compound, symmetry, case, functional, result
CoCu5, P4/mmm, uniaxial strain ∥ [001]: +1.5%, r2SCAN, N(E) within ~0.2 eV of EF 0.390 states/eV per atom; spin polarization near the Fermi level -32.10 %; maximum spin magnetic moment on a single atom 1.954 μ_B; strain energy Es 0.940 meV per atom; uniaxial stress (tension positive) 1.832 GPa
LaAg2GeSi, I4mm, -, HSE06, N(E) within ~0.2 eV of EF 0.200 states/eV per atom; shear modulus (VRH average) 57.62 GPa; isotropic Young's modulus in the Voigt–Reuss–Hill (VRH) scheme 142.4 GPa; second-order elastic constant C11 158.3 GPa; second-order elastic constant C12 49.42 GPa; second-order elastic constant C13 60.38 GPa